DFT results

sodium yttrium oxide (NaYO₂) (#166) (temperature: 300) was studied in Boltzmann equation in PET-MAD, on a structure that the potential relaxed and DFT didn't, where its directionally averaged lattice contribution to the thermal conductivity at 300 K (MLFF + BTE) equals 6.95 W/m·K, its κL along the highest-κL direction (BTE, MLIP, 300 K) equals 8.82 W/m·K, its MLIP-BTE phonon thermal conductivity at 300 K, minimised over all directions equals 3.20 W/m·K, its lattice thermal conductivity anisotropy ratio κ_max/κ_min at 300 K (BTE, machine-learned potential) equals 2.75, its mean lattice contribution to the thermal conductivity at 300 K with all elements monoisotopic (Boltzmann equation, machine-learnt potential) equals 6.95 W/m·K and its average phonon broadening relative to mode frequency at 300 K from the BTE with a machine-learning force field equals 2.7 %.
Within Boltzmann equation in PET-OMat, on a structure that the potential relaxed and DFT didn't, lithium monouranate (Li₂UO₄) (#55) (temperature: 300) is found to have a directionally averaged lattice contribution to the thermal conductivity at 300 K (MLFF + BTE) of 10.16 W/m·K, a κL along the highest-κL direction (BTE, MLIP, 300 K) of 18.84 W/m·K, a MLIP-BTE phonon thermal conductivity at 300 K, minimised over all directions of 4.16 W/m·K, a lattice thermal conductivity anisotropy ratio κ_max/κ_min at 300 K (BTE, machine-learned potential) of 4.53, a mean lattice contribution to the thermal conductivity at 300 K with all elements monoisotopic (Boltzmann equation, machine-learnt potential) of 10.23 W/m·K and an average phonon broadening relative to mode frequency at 300 K from the BTE with a machine-learning force field of 1.9 %.
lithium magnesium germanate (Li₂MgGeO₄) (#31) (temperature: 300) was studied in Boltzmann equation in PET-MAD, on a structure that the potential relaxed and DFT didn't, where its directionally averaged lattice contribution to the thermal conductivity at 300 K (MLFF + BTE) equals 17.96 W/m·K, its κL along the highest-κL direction (BTE, MLIP, 300 K) equals 22.88 W/m·K, its MLIP-BTE phonon thermal conductivity at 300 K, minimised over all directions equals 11.32 W/m·K, its lattice thermal conductivity anisotropy ratio κ_max/κ_min at 300 K (BTE, machine-learned potential) equals 2.02, its mean lattice contribution to the thermal conductivity at 300 K with all elements monoisotopic (Boltzmann equation, machine-learnt potential) equals 18.84 W/m·K and its average phonon broadening relative to mode frequency at 300 K from the BTE with a machine-learning force field equals 0.9 %.
O₈Pt₃Zn₂ (#186) (temperature: 300) was studied in Boltzmann equation in PET-MAD, on a structure that the potential relaxed and DFT didn't, where its directionally averaged lattice contribution to the thermal conductivity at 300 K (MLFF + BTE) equals 11.89 W/m·K, its κL along the highest-κL direction (BTE, MLIP, 300 K) equals 15.46 W/m·K, its MLIP-BTE phonon thermal conductivity at 300 K, minimised over all directions equals 4.74 W/m·K, its lattice thermal conductivity anisotropy ratio κ_max/κ_min at 300 K (BTE, machine-learned potential) equals 3.26, its mean lattice contribution to the thermal conductivity at 300 K with all elements monoisotopic (Boltzmann equation, machine-learnt potential) equals 12.23 W/m·K and its average phonon broadening relative to mode frequency at 300 K from the BTE with a machine-learning force field equals 1.2 %.